DFT results

With r2SCAN+rVV10, we obtain for CsAuHfSe2S (Cmcm, no. 63) a mass density of 7.40 g/cc, an energy above the lowest-energy combination of other phases of 85 meV atom⁻¹ and an energy of cohesion of 4.49 eV/atom.

With r2SCAN+rVV10, we obtain for NbSiBr7Cl (C2/m) a magnetic moment of 0.0 μB/atom.

Calculations on TlBa2TaO6 (Fm-3m) with DFT (r2SCAN) yield an average volume per atom of 15 Å3/atom.

Calculations on cesium tetrabromopalladate(II) (I4/mmm, no. 139) with DFT (r2SCAN) yield an enthalpy of formation of -1.4 eV/atom.

With DFT (r2SCAN), we obtain for Gd2CdGe2 (P4/mbm) (element: H) a mean binding energy of the H atoms taken up on filling of 0.04 eV.

Calculations on MnO (Fm-3m) with r2SCAN+U yield a mass density of 5.35 g/cc. As measured, MnO (manganosite, Fm-3m) has a density of 5.364 g/cm³.

With DFT (r2SCAN), we obtain for Ti2SiB2 (P63/mmc, no. 194) a magnetic moment of 0.0 μB/atom.

Calculations on Ta4VC5 (C2/m, no. 12) with r2SCAN+rVV10 yield a highest magnetic moment on any atom of 0.92 μ_B, a magnetic polarization J of 0.00 T, an absolute spin polarisation at the Fermi level of 0.0 % and an energy advantage of parallel spin alignment over the best alternative arrangement of -16 meV per magnetic atom.